Computed values

β-bismuth(III) oxide(110) surface, top layer O, then Bi, from the bulk band edges by r2SCAN → conduction band minimum below the vacuum level 3.41 eV
trigonal barium tetragermanate (P321), interstitial H, at the chemical potential limit most favorable to the defect by r2SCAN with HSE06 band edges (remark: further charges may be stable) → E_form at the VBM (q = +1) -2.42 eV, E_form at the VBM (q = -1) 6.26 eV
tetragonal Cd₄BeS₅(100) surface (I4̄), top layer Cd, then S by r2SCAN → specific surface energy 0.76 J/m²
hexagonal HoPtIn(101̄0) surface (P6̄2m), top layer Ho, then Pt by r2SCAN → workfunction 3.62 eV
orthorhombic ScMoO₄(010) surface (Pbcn), top layer 2 O, then Mo by r2SCAN+U → occupied surface-state energy relative to the VBM 0.10 eV, isotropic part of the surface stress tensor (positive for tension) -1.3 N/m
wurtzite GaN (P63mc), F on N's site next to Ge on Ga's site by HSE06 → metastable trap level Et − Ev (+3/+2) 1.51 eV, metastable trap depth Ec − Et (+3/+2) 1.68 eV, metastable trap level Et − Ev (+2/+1) 1.40 eV, metastable trap depth Ec − Et (+2/+1) 1.80 eV
tetragonal UPb(001) surface (I4₁/amd), top layer UPb, then UPb by r2SCAN → workfunction 3.34 eV
BaPtZnSn2 (P4/nmm), neutral Ba vacancy, Ba-rich by r2SCAN → unrelaxed E_form 3.93 eV, variation of the total magnetic moment 0.0 μB
KSn2Cl5 (I4/mcm), (001) surface, ending in half a plane of Sn2Cl over 2 Cl, from the bulk band edges by HSE06 → conduction band minimum below the vacuum level 2.76 eV
SbP5O14 (Pnma), Cl on O's site, site 8d at 0.01 0.63 0.16, in the growth that favours it most by r2SCAN with HSE06 band edges → E_form at the VBM (q = +1) -1.82 eV, E_form at the VBM (q = 0) 2.07 eV, E_form at the VBM (q = -1) 4.69 eV
tetragonal Zr₂Ni₂InSb(001) surface (I4̄2d), top layer Zr₂InSb, then 2 Ni, from the bulk band edges by HSE06 → ionization potential (IP) 4.48 eV
BaAl2Sb2O7 (R32), (0001) surface, ending in half a plane of Ba over 3 O, from the bulk band edges by r2SCAN → ionization potential (IP) 4.93 eV
monoclinic tin(IV) selenite (P2₁/c), interstitial O, at the chemical potential limit most favorable to the defect by r2SCAN with HSE06 band edges → E_form at the VBM (q = +2) 1.23 eV, E_form at the VBM (q = +1) 1.66 eV, E_form at the VBM (q = 0) 1.76 eV, E_form at the VBM (q = -2) 8.58 eV
trigonal TlPt₂Se₃ (P3̄m1), As substitutional on Se by r2SCAN with HSE06 band edges → trap level Et − Ev (+1/0) 0.00 eV, trap depth Ec − Et (+1/0) 0.99 eV, trap level Et − Ev (0/−1) 0.23 eV, trap depth Ec − Et (0/−1) 0.76 eV
cubic yttria (Ia3̄), S substitutional on O by DD-RSH-CAM → trap level Et − Ev (+4/+2) 2.16 eV, trap depth Ec − Et (+4/+2) 4.89 eV, trap level Et − Ev (+2/0) 2.78 eV, trap depth Ec − Et (+2/0) 4.27 eV
tetragonal silicon diselenide (I4̄2d), Br substitutional on Se, at the chemical potential limit most favorable to the defect by r2SCAN+rVV10 with HSE06 band edges → formation energy with the Fermi level at midgap 1.34 eV